formula, theory, remark, energy of the Al interstitial or interstitialcy above the most stable state of Al there [eV]
Al diffusion along the Σ5 (001) twist grain boundary in fcc Cu, RPBE, the same calculation in r2SCAN missed its lab check; may depend on the cell's width, 0.54